First-principles data

Calculations on the initial uptake of MoCl5 after the inhibitor (dimethylamino)trimethylsilane (100 Pa; a layer with a one-molecule gap in each cell wherever it stays) on bare Mo(110) versus amorphous Si3N4 with 4.3 F and 4.3 NH per nm² (partial pressure of the precursor: 10 Pa) with transition-state theory on r2SCAN+rVV10 (no better than guessing on published processes) (remark: this method missed its lab check on sticking probabilities; first steps on ideal surfaces, not a film's selectivity; one patch of a glass that a learned potential made; the limits are for a further step that takes 1 s or no time; the slab has a lower form; this approach missed its lab check on selectivity; uptake on Mo(110) may be too high) yield a lower limit of log10 of the uptake rate on Mo(110) over that on fluorinated Si3N4 (250 °C) of 0.5, a lower limit of log10 of the uptake rate on Mo(110) over that on fluorinated Si3N4 (400 °C) of 1.3, a lower limit of log10 of the uptake rate on Mo(110) over that on fluorinated Si3N4 (550 °C) of 1.8, a upper limit of log10 of the uptake rate on Mo(110) over that on fluorinated Si3N4 (250 °C) of 3.7, a upper limit of log10 of the uptake rate on Mo(110) over that on fluorinated Si3N4 (400 °C) of 3.8 and a upper limit of log10 of the uptake rate on Mo(110) over that on fluorinated Si3N4 (550 °C) of 3.9.